Simulation summary

r2SCAN+U gives GaFeSbO6 (C2/c) a Vzz(Sb) of -7.57 ×10²¹ V/m², an antimony electric field gradient (EFG) asymmetry parameter of 0.70, a size of the Sb NMR quadrupolar coupling CQ of 99.4 MHz and a highest pure quadrupole resonance frequency of antimony of 27.6 MHz.

r2SCAN+rVV10 predicts that yttrium tin selenide (Y2SnSe4) (C2/m) has a Vzz(Y) of 1.79 ×10²¹ V/m², an yttrium electric field gradient (EFG) asymmetry parameter of 0.65, a Vzz(Sn) of -3.79 ×10²¹ V/m² and a tin electric field gradient (EFG) asymmetry parameter of 0.04.

r2SCAN+U gives Fe5O4F8 (Cmmm) a Vzz(O) of -7.37 ×10²¹ V/m², an oxygen electric field gradient (EFG) asymmetry parameter of 0.91, a size of the O NMR quadrupolar coupling CQ of 4.56 MHz and a highest pure quadrupole resonance frequency of oxygen of 1.23 MHz.

r2SCAN gives tantalum aluminum boride (Ta2AlB) (P6_3/mmc) a Vzz(Ta) of 13.2 ×10²¹ V/m², a tantalum electric field gradient (EFG) asymmetry parameter of 0.00, a size of the Ta NMR quadrupolar coupling CQ of 1015 MHz, a highest pure quadrupole resonance frequency of tantalum of 218 MHz, a Vzz(Al) of -4.17 ×10²¹ V/m² and an aluminum electric field gradient (EFG) asymmetry parameter of 0.00.

r2SCAN predicts that intermetallic La4RuPd (C2/c) has a Vzz(Ru) of 11.2 ×10²¹ V/m², a ruthenium electric field gradient (EFG) asymmetry parameter of 0.35, a size of the Ru NMR quadrupolar coupling CQ of 124 MHz, a highest pure quadrupole resonance frequency of ruthenium of 36.4 MHz, a Vzz(Pd) of 12.3 ×10²¹ V/m² and a palladium electric field gradient (EFG) asymmetry parameter of 0.42.

r2SCAN predicts that PbZr(PO4)2 (C2/m) has a Vzz(P) of -3.15 ×10²¹ V/m² and a phosphorus electric field gradient (EFG) asymmetry parameter of 0.00.

r2SCAN+U predicts that manganese indium titanium oxide (MnIn2TiO6) (R3) has a Vzz(Mn) of 3.24 ×10²¹ V/m², a manganese electric field gradient (EFG) asymmetry parameter of 0.00, a size of the Mn NMR quadrupolar coupling CQ of 25.9 MHz, a highest pure quadrupole resonance frequency of manganese of 7.76 MHz, a Vzz(Ti) of 1.88 ×10²¹ V/m² and a titanium electric field gradient (EFG) asymmetry parameter of 0.00.

r2SCAN+rVV10 predicts that Ba4CaLa3Te8 (R-3m) has a Vzz(Ca) of 0.13 ×10²¹ V/m², a calcium electric field gradient (EFG) asymmetry parameter of 0.00, a size of the Ca NMR quadrupolar coupling CQ of 0.125 MHz, a highest pure quadrupole resonance frequency of calcium of 0.027 MHz, a Vzz(La) of 1.07 ×10²¹ V/m² and a lanthanum electric field gradient (EFG) asymmetry parameter of 0.40.

r2SCAN+U predicts that lithium iron oxide (Li4FeO4) (P-1) has a Vzz(Fe) of 4.26 ×10²¹ V/m² and an iron electric field gradient (EFG) asymmetry parameter of 0.67.

r2SCAN+rVV10 gives barium lanthanum scandium sulfide (Ba3LaScS6) (R-3c) a Vzz(S) of -0.99 ×10²¹ V/m², a sulfur electric field gradient (EFG) asymmetry parameter of 0.67, a size of the S NMR quadrupolar coupling CQ of 1.65 MHz and a highest pure quadrupole resonance frequency of sulfur of 0.887 MHz.

r2SCAN gives vanadium tungsten silicide (V5WSi2) (P-4m2) a Vzz(W) of 14.9 ×10²¹ V/m², a tungsten electric field gradient (EFG) asymmetry parameter of 0.00, a Vzz(Si) of 0.71 ×10²¹ V/m² and a silicon electric field gradient (EFG) asymmetry parameter of 0.31.

r2SCAN predicts that intermetallic PdCu4Au (F-43m) has a Vzz(Pd) of 0.00 ×10²¹ V/m², a Vzz(Cu) of -0.50 ×10²¹ V/m², a copper electric field gradient (EFG) asymmetry parameter of 0.00, a size of the Cu NMR quadrupolar coupling CQ of 2.68 MHz, a highest pure quadrupole resonance frequency of copper of 1.34 MHz and a Vzz(Au) of 0.00 ×10²¹ V/m².

r2SCAN+rVV10 predicts that cesium silver antimonide (Cs3Ag3Sb2) (R-3m) has a Vzz(Ag) of -18.9 ×10²¹ V/m², a silver electric field gradient (EFG) asymmetry parameter of 0.16, a Vzz(Sb) of 5.02 ×10²¹ V/m², an antimony electric field gradient (EFG) asymmetry parameter of 0.00, a size of the Sb NMR quadrupolar coupling CQ of 65.9 MHz and a highest pure quadrupole resonance frequency of antimony of 19.8 MHz.

r2SCAN gives intermetallic LaPd2 (P6/mmm) a Vzz(La) of -0.47 ×10²¹ V/m², a lanthanum electric field gradient (EFG) asymmetry parameter of 0.00, a size of the La NMR quadrupolar coupling CQ of 2.35 MHz, a highest pure quadrupole resonance frequency of lanthanum of 0.503 MHz, a Vzz(Pd) of 8.17 ×10²¹ V/m² and a palladium electric field gradient (EFG) asymmetry parameter of 0.00.

r2SCAN predicts that intermetallic Ti2TaRh3 (P2/m) has a Vzz(Ti) of 1.00 ×10²¹ V/m², a titanium electric field gradient (EFG) asymmetry parameter of 0.65, a size of the Ti NMR quadrupolar coupling CQ of 5.98 MHz, a highest pure quadrupole resonance frequency of titanium of 1.22 MHz, a Vzz(Ta) of 5.04 ×10²¹ V/m² and a tantalum electric field gradient (EFG) asymmetry parameter of 0.04.

r2SCAN predicts that scandium hafnium tantalum nitride (Sc3Hf2TaN6) (C2/m) has a Vzz(Hf) of -1.15 ×10²¹ V/m², a hafnium electric field gradient (EFG) asymmetry parameter of 0.30, a size of the Hf NMR quadrupolar coupling CQ of 93.3 MHz, a highest pure quadrupole resonance frequency of hafnium of 19.8 MHz, a Vzz(Ta) of 1.51 ×10²¹ V/m² and a tantalum electric field gradient (EFG) asymmetry parameter of 0.86.

r2SCAN+U predicts that MoYSr2O6 double perovskite has a Vzz(Mo) of 9.03 ×10²¹ V/m², a molybdenum electric field gradient (EFG) asymmetry parameter of 0.24, a size of the Mo NMR quadrupolar coupling CQ of 4.80 MHz and a highest pure quadrupole resonance frequency of molybdenum of 1.43 MHz.

r2SCAN gives ZrV2P (Cmcm) a Vzz(Zr) of -3.85 ×10²¹ V/m², a zirconium electric field gradient (EFG) asymmetry parameter of 0.25, a size of the Zr NMR quadrupolar coupling CQ of 16.4 MHz, a highest pure quadrupole resonance frequency of zirconium of 4.86 MHz, a Vzz(V) of -2.65 ×10²¹ V/m² and a vanadium electric field gradient (EFG) asymmetry parameter of 0.81.

r2SCAN predicts that silver zinc fluoride (Ag2Zn2F7) (Fd-3m) has a Vzz(Ag) of 14.6 ×10²¹ V/m², a silver electric field gradient (EFG) asymmetry parameter of 0.00, a Vzz(Zn) of 3.14 ×10²¹ V/m², a zinc electric field gradient (EFG) asymmetry parameter of 0.00, a size of the Zn NMR quadrupolar coupling CQ of 9.25 MHz and a highest pure quadrupole resonance frequency of zinc of 2.77 MHz.

r2SCAN+rVV10 predicts that La6Si2SbTe3 (C2/m) has a Vzz(Si) of 0.38 ×10²¹ V/m², a silicon electric field gradient (EFG) asymmetry parameter of 0.19, a Vzz(Sb) of 2.23 ×10²¹ V/m², an antimony electric field gradient (EFG) asymmetry parameter of 0.23, a size of the Sb NMR quadrupolar coupling CQ of 29.3 MHz and a highest pure quadrupole resonance frequency of antimony of 8.69 MHz.

r2SCAN+rVV10 predicts that C12H7CuN6O2 (P21) has a Vzz(Cu) of 1.20 ×10²¹ V/m², a copper electric field gradient (EFG) asymmetry parameter of 0.65, a size of the Cu NMR quadrupolar coupling CQ of 6.38 MHz and a highest pure quadrupole resonance frequency of copper of 3.41 MHz.

r2SCAN gives barium fluoride (BaF4) (R-3m) a Vzz(Ba) of -1.95 ×10²¹ V/m², a barium electric field gradient (EFG) asymmetry parameter of 0.00, a size of the Ba NMR quadrupolar coupling CQ of 11.1 MHz and a highest pure quadrupole resonance frequency of barium of 5.55 MHz.

r2SCAN+rVV10 gives cesium thallium chloride (Cs2Tl3Cl5) (C2/m) a Vzz(Cs) of -1.00 ×10²¹ V/m², a cesium electric field gradient (EFG) asymmetry parameter of 0.97, a size of the Cs NMR quadrupolar coupling CQ of 0.083 MHz and a highest pure quadrupole resonance frequency of cesium of 0.016 MHz.

r2SCAN+rVV10 predicts that PbKPSe4 (P2_1/m) has a Vzz(K) of 0.92 ×10²¹ V/m², a potassium electric field gradient (EFG) asymmetry parameter of 0.92, a size of the K NMR quadrupolar coupling CQ of 1.34 MHz, a highest pure quadrupole resonance frequency of potassium of 0.760 MHz, a Vzz(Pb) of 15.8 ×10²¹ V/m² and a lead electric field gradient (EFG) asymmetry parameter of 0.43.

r2SCAN gives calcium nickel palladium boride (CaNi3PdB) (P6/mmm) a Vzz(Ni) of -3.07 ×10²¹ V/m², a nickel electric field gradient (EFG) asymmetry parameter of 0.32, a size of the Ni NMR quadrupolar coupling CQ of 12.0 MHz, a highest pure quadrupole resonance frequency of nickel of 6.12 MHz, a Vzz(Pd) of -5.35 ×10²¹ V/m² and a palladium electric field gradient (EFG) asymmetry parameter of 0.00.

r2SCAN predicts that intermetallic Rh3Pt3Zn2 (Pmmm) has a Vzz(Zn) of -0.22 ×10²¹ V/m², a zinc electric field gradient (EFG) asymmetry parameter of 0.94, a size of the Zn NMR quadrupolar coupling CQ of 0.650 MHz and a highest pure quadrupole resonance frequency of zinc of 0.174 MHz.

r2SCAN gives Ba2NbO3N (Immm) a Vzz(Ba) of -5.48 ×10²¹ V/m², a barium electric field gradient (EFG) asymmetry parameter of 0.83, a size of the Ba NMR quadrupolar coupling CQ of 31.3 MHz, a highest pure quadrupole resonance frequency of barium of 17.3 MHz, a Vzz(Nb) of -12.9 ×10²¹ V/m² and a niobium electric field gradient (EFG) asymmetry parameter of 0.73.

r2SCAN predicts that intermetallic Ni3Rh3Cu (P6_3/m) has a Vzz(Ni) of -1.85 ×10²¹ V/m², a nickel electric field gradient (EFG) asymmetry parameter of 0.29, a size of the Ni NMR quadrupolar coupling CQ of 7.25 MHz, a highest pure quadrupole resonance frequency of nickel of 3.68 MHz, a Vzz(Rh) of 1.48 ×10²¹ V/m² and a rhodium electric field gradient (EFG) asymmetry parameter of 0.89.

r2SCAN+rVV10 predicts that TlGeCl3 (P2_1/m) has a Vzz(Tl) of 3.38 ×10²¹ V/m², a thallium electric field gradient (EFG) asymmetry parameter of 0.55, a Vzz(Ge) of -11.3 ×10²¹ V/m², a germanium electric field gradient (EFG) asymmetry parameter of 0.07, a size of the Ge NMR quadrupolar coupling CQ of 53.6 MHz and a highest pure quadrupole resonance frequency of germanium of 8.92 MHz.

r2SCAN+rVV10 gives iron indium telluride (FeIn2Te4) (I-42m) a Vzz(Te) of -28.9 ×10²¹ V/m² and a tellurium electric field gradient (EFG) asymmetry parameter of 0.49.

r2SCAN gives intermetallic SrYIn (Pnma) a Vzz(Sr) of 2.07 ×10²¹ V/m², a strontium electric field gradient (EFG) asymmetry parameter of 0.90, a size of the Sr NMR quadrupolar coupling CQ of 15.2 MHz, a highest pure quadrupole resonance frequency of strontium of 2.36 MHz, a Vzz(Y) of 2.64 ×10²¹ V/m² and an yttrium electric field gradient (EFG) asymmetry parameter of 0.54.

r2SCAN+rVV10 predicts that intermetallic Ba2YAg3Bi4 (P-4m2) has a Vzz(Ba) of -0.71 ×10²¹ V/m², a barium electric field gradient (EFG) asymmetry parameter of 0.20, a size of the Ba NMR quadrupolar coupling CQ of 4.06 MHz, a highest pure quadrupole resonance frequency of barium of 2.05 MHz, a Vzz(Y) of 0.45 ×10²¹ V/m² and an yttrium electric field gradient (EFG) asymmetry parameter of 0.00.